formula, case, theory, remark, segregation energy from substitutional solution in bulk ruthenium (negative when the solute is bound) [eV]
Cl in hcp Ru at the symmetric tilt grain boundary with boundary plane (11-22) and rotation axis [1-100], "replacing ruthenium 0.9 Å from the grain-boundary plane, one solute atom for every 0.95 nm²", r2SCAN, this method missed its lab check, -0.90